DFT results

We ran r2SCAN meta-GGA on Mg₂Ta₃O₈ (C2/m, No. 12) and found that its formation enthalpy is -2.81 eV per atom.

We ran r2SCAN meta-GGA on Ta₄MoRuC₂N₄ (Cm, No. 8) and found that its shortest Ru–X distance (X in the first shell) is 2.037 Å and its maximum first-shell Ru–neighbour separation r_max is 2.538 Å.

When MnPd₃PtNi₃ (P4̄m2, No. 115) is calculated with DFT (PBEsol) (remark: doubtful), the near-Fermi-level density of states (DOS, window half-width ≈ 0.2 eV) is 1.268 states/eV per atom, the spin polarisation in the vicinity of the Fermi level is -30.44 % and the largest single-site spin moment (m_max) is 3.327 μB.

We ran r2SCAN meta-GGA on Sr₄ZnCdSi₄O₂S₁₂ (P4̄, No. 81) and found that its electron band mass is 0.40 m₀.

When NbCuTe₂ (P2₁/m, No. 11) is calculated with vdW-DF, the calculated bandgap energy is 0.00 eV.

We ran HSE06 hybrid DFT on Pb₆CdSnSe₈ (P2/m, No. 10) (-0.5% [100] uniaxial strain) and found that its cell parameter a is 7.438 Å, its lattice constant b is 4.314 Å, its c lattice constant is 14.29 Å, its density is 7.744 g/cm³, its average nearest-neighbor distance is 2.987 Å and its shortest Se–X distance (X in the first shell) is 2.908 Å.

We ran TASK on MgCd₂Hg₂Te₅ (I4̄m2, No. 119) (+1% [001] uniaxial strain) and found that its calculated lowest direct bandgap is 1.019 eV.

When 1T-tin diselenide (P3̄m1, No. 164) (+1.5% biaxial (101̄0) strain at constant perpendicular cell length) is calculated with rev-vdW-DF2, the electron band mass is 0.29 m₀. Experiment gives unstrained SnSe2 (trigonal, P-3m1) an electron mass of 2.9 m_e (density-of-states).